Computed values

orthorhombic Ba(NO<sub>3</sub>)Cl [Pnma], F replacing O (FO), on the 8d position, fractional coordinates 0.07, 0.55, 0.35 by r2SCAN with HSE06 band edges (remark: further charges may be stable) => transition level above valence band (0/-1) 3.06 eV, transition level below conduction band (0/-1) 1.84 eV
Aurivillius-phase Bi<sub>2</sub>W<sub>2</sub>O<sub>9</sub> [Pbcn], Sn replacing Bi (SnBi) by r2SCAN with HSE06 band edges => transition level above valence band (+1/-1) 2.34 eV, transition level below conduction band (+1/-1) 1.22 eV
V2AlC MAX phase [P63/mmc], (0001) surface, ending in Al over V by r2SCAN => work function 4.20 eV
orthorhombic Nb<sub>3</sub>B<sub>3</sub>C [Cmcm], neutral vacancy on the B sublattice (VB), 4c site (0, 0.48, 0.25), under B-rich conditions by r2SCAN => unrelaxed formation energy 1.19 eV, change of net moment 0.0 μB